crystal	space group	case	method	remark	result	experimental value
GaInCu2Se2Te2	C2	-3% (001) biaxial strain	r2SCAN+rVV10	-	energy relative to the unstrained cell 15.91 meV/atom; mean in-plane stress, positive in tension -3.354 GPa	-
Ga2GeS	I-42d	-	PBEsol+D3(BJ)	doubtful: it includes the strain energy of another functional's geometry	energy of formation -0.33 eV/atom	-
InAlGa2As3Sb	Cm	-	DFT (LDA)	-	energy of formation -0.27 eV/atom	-
intermetallic Pd4Ni	I4/mmm	+2% axial strain in the [110] direction	DFT-HSE06	-	volume 14.5 Å³/atom	-
potassium thallium vanadium selenide K2TlVSe4	I-42m	+1% axial strain in the [001] direction	DFT-r2SCAN	without LO-TO splitting	top optical phonon 373 cm-1	-
Bi3In4SbS12	Pm	-	r2SCAN+D3(BJ)-ATM	-	mean electron mass 0.41 m_e	-
silver indium gallium oxide Ag3In2GaO6	C2/m	-	MACE-MPA-0 (machine-learned potential)	-	energy of formation -1.24 eV/atom	-
PbHfSi2O8	I-4m2	-	DFT-PBEsol	-	long-wavelength refractive index (mean over directions) 2.168	-
K2PtTe2	Cmc21	-	DFT-PBEsol	-	elastic Debye temperature 127.8 K	-
intermetallic Hf3Ru	Immm	-	DFT (LDA)	-	calculated band gap 0.00 eV	-
LiC2Se2	C2/m	-	DFT-r2SCAN	-	volume 21.2 Å³/atom	-
CsAu	Fm-3m	-	DFT-HSE06	-	calculated band gap 2.66 eV	CsAu (Pm-3m): optical gap = 2.5 eV (strong excitonic absorption threshold, weaker absorption at lower energies, optical absorption)